The (10-10) surface of Rb2LiCrBr6 (P-3m1) (12.6 Å film) was studied in r2SCAN, where its surface energy σ equals 0.11 J/m². A neutral Pt-on-Cr antisite in CrPt (P4/mmm) (32-atom cell) was studied in PBEsol (remark: not the ground state; doubtful), where its mean outward relaxation of the nearest neighbours around the defect equals 0.035 Å and its greatest distance moved by any host atom equals 0.041 Å.